Calculated properties

La4PtO7 (C2/m, No. 12)
functional: DFT (r2SCAN)
remark: has imaginary modes
most imaginary phonon frequency: -233 cm-1
highest phonon frequency: 770 cm-1
highest longitudinal phonon frequency at gamma: 673 cm-1